Calculated properties

tetragonal B1 Ge1 Ni4 (P4/mmm), in the unit cell of Ni<sub>4</sub>BSi / WC / density of electronic states g(E) within roughly 0.2 eV on either side of the Fermi level: 0.324 states/eV per atom
Tl2MnSiTe4 (I-42m) / HSE / mass per unit volume: 6.478 g/cm3 / mean nearest-neighbour (NN) spacing: 2.802 angstrom / unit-cell edge length a: 8.579 angstrom / unit-cell edge length c: 6.981 angstrom / avg. NN distance at the Te site (2 neighbors): 2.658 angstrom
tetragonal Cr1 Cu2 Ge1 Se4 (I-42m) / GGA-PBEsol / mean atomic volume: 22 Å^3/atom
CoNiInSb (Pmma) / r²SCAN (remark: doubtful: it includes the strain energy of another functional's geometry) / E<sub>f</sub>: 0.0 eV per atom